Computed values

Compound, Space group, Case, Theory, Remark, Result
CoTiGe2Si2, R3m, "neutral Ti_i defect, 24-atom cell", RPBE, -, N(E) within ~0.4 eV of E_F 0.479 states/eV per atom
GaBN2, P3m1, "neutral B_Ga defect, 36-atom cell, from the pure elements", PBEsol, -, formation energy E_f -1.82 eV
Sr4Sb4BiP3, I4mm, -, LAK, doubtful: it includes the strain energy of another functional's geometry, enthalpy of mixing ΔH_mix from the P4/nmm end members SrSbP and SrSbBi 39.11 meV per atom
zinc-blende aluminum nitride, -, "S_N defect, 1 in 27", PBE, -, substitution energy E_sub 3.30 eV
Ag2NaSbS4, I-42m, "(100) facet, 9.1 Å film", LDA, -, electron affinity χ 4.53 eV
Li3PS2Se2, P-421m, "(100) surface, 9.2 Å film", PBE, -, average nearest-neighbor distance 2.259 Å; distance between the top and bottom atomic planes of the slab 8.742 Å; minimum atomic pair distance r_min 2.040 Å
diamond-cubic Ge, Fd-3m, "(001) surface, 17.3 Å film, hydrogen-capped", PBEsol, -, VBM depth below vacuum 4.45 eV
MoZrHfN3, P3m1, "neutral Vac_N defect (site 1 of 6), 48-atom cell", LDA, -, "avg. 1NN radial relaxation around the defect (+ outward, − inward) 0.022 Å; maximum atomic displacement in the host lattice 0.036 Å"
sodium niobate, R3c, "(11-20) facet, 11.0 Å film", PBEsol, -, surface energy γ 0.93 J m⁻²
RhRu, R-3m, "(11-20) facet, 4.0 Å film", PBEsol, -, N(E) within ~0.2 eV of E_F 1.489 states/eV per atom
AlSc2Y2N5, Cm, -, r²SCAN, -, calculated largest eigenvalue gap in the neighborhood of the Fermi level 0.835 eV; calculated energy separation between the highest filled and lowest empty states 0.835 eV
SnTiS4, P2/m, -, MACE-MPA-0 (machine-learned potential), doubtful: it includes the strain energy of another functional's geometry, ΔE_f -0.77 eV/atom
Pt3NiCo2Fe2, I4mm, -, PET-OMat-S (machine-learned potential), -, ΔE_f -0.08 eV/atom
cotunnite hafnium oxide, Pnma, "(001) facet, 13.0 Å film", PBE, -, surface energy γ 0.88 J m⁻²
MgSnSTe, R3m, "neutral Vac_Te defect, 28-atom cell", r²SCAN+rVV10, -, calculated largest eigenvalue gap in the neighborhood of the Fermi level 0.372 eV; calculated energy separation between the highest filled and lowest empty states 0.372 eV
MAX-phase Ti2CGe, -, "Sc_Ti defect, 1 in 16", vdW-DF-C09, doubtful: it includes the strain energy of another functional's geometry, substitution energy E_sub 0.30 eV